Simulation summary

conversion of one Mo(C6H6)2(g) with 6 N2H4(g) to Mo(s), releasing 12 HCN(g) and 12 H2(g) / ωB97M(2) with measured sublimation enthalpies (remark: the same calculation in ωB97M-V missed its lab check) / enthalpy of reaction at 298 K: 7.90 eV
the reaction Ru(CH2CHCHCH2)(CO)3(g) + 11/2 O2(g) → Ru(s) + 7 CO2(g) + 3 H2(g) / ωB97M-V with measured sublimation enthalpies (remark: this method missed its lab check) / enthalpy of reaction at 298 K: -24.37 eV